DFT results

r2SCAN meta-GGA run on Rb2GdGaSi4O12 in C2/c finished: T_MFA = 1.2 K, Weiss temperature = -1.2 K, magnon bandwidth = 0.089 meV, spin-wave velocity along the fastest direction = 0.050 km/s
r2SCAN meta-GGA run on LaY2Zr in No. 160 finished: CIE 1976 lightness = 82, colour parameter a* = 1, b* (CIELAB color) = 1, C*ab = 1
r2SCAN meta-GGA run on Cr2MnRuN in No. 38 finished: Vzz(N) = 1.65 ×10²¹ V/m², asymmetry parameter of the electric field gradient at N = 0.09, magnitude of CQ(N) = 0.814 MHz, highest nuclear quadrupole resonance frequency of nitrogen = 0.628 MHz
r2SCAN meta-GGA run on SrCu4Sn2 in No. 140 finished: atomic volume = 18.5 Å³ per atom
r2SCAN meta-GGA run on Sc3Cu2Ga9 in No. 71 finished: g(EF) = 0.38 per eV per atom
HSE06 hybrid DFT run on Hg3OCl2 in No. 2 finished: calculated VBM–CBM gap = 2.97 eV
r2SCAN meta-GGA run on Sr4MgTi3O12 in No. 229 finished: E_f = -3.12 eV atom⁻¹
r2SCAN meta-GGA run on Cu2HfSeS2 in No. 12 finished: Vzz(Hf) = -12.2 ×10²¹ V/m², asymmetry parameter of the electric field gradient at Hf = 0.18, magnitude of CQ(Hf) = 992 MHz, highest nuclear quadrupole resonance frequency of hafnium = 212 MHz, Vzz(Se) = 10.7 ×10²¹ V/m², asymmetry parameter of the electric field gradient at Se = 0.59
r2SCAN+rVV10 run on C10H10O4 in No. 2 finished: E_f = -0.28 eV atom⁻¹
r2SCAN meta-GGA run on SrPd4SbP2 in No. 123 finished: E_f = -0.71 eV atom⁻¹
r2SCAN meta-GGA run on AgPt2O6 in No. 162 finished: plasma frequency ωp = 1.41 eV, vF,rms = 1.30 ×10⁵ m/s, figure of merit ρ0λ = 35.5 ×10⁻¹⁶ Ω m², minimum plasma frequency = 1.39 eV, largest principal plasma frequency = 1.45 eV, ρλ product along the best axis = 34.5 ×10⁻¹⁶ Ω m²
r2SCAN meta-GGA run on Ca2Rh5InGe2 in No. 127 finished: Re(ε) at 633 nm = -4.4, imaginary part of the relative permittivity at 633 nm = 19
r2SCAN meta-GGA run on Mg3Cu4Al7 in No. 12 finished: elastic modulus c11 = 142 GPa, elastic modulus c12 = 56.4 GPa, elastic modulus c13 = 62.3 GPa, elastic modulus c22 = 156 GPa, elastic modulus c23 = 64.9 GPa, elastic modulus c33 = 136 GPa
r2SCAN meta-GGA run on Zr2O in Pnnm finished: unscreened Drude plasma energy = 3.17 eV, minimum unscreened ħω_p over polarizations = 2.60 eV, energy of the lowest-lying plasmon = 15.56 eV, solar absorptance of an opaque sample = 49 %, luminous transmittance of a 10 nm thick film = 30 %, width of the photon-energy range with hyperbolic dispersion = 0.00 eV
r2SCAN+rVV10 run on CsCaIrCl6 in No. 149, iridium-193 Mössbauer spectra finished: Ir Mössbauer shift δ (w.r.t. Ir metal) = -2.08 mm/s
r2SCAN meta-GGA run on Sc3Ge5 in No. 43 finished: atomic volume = 18.7 Å³ per atom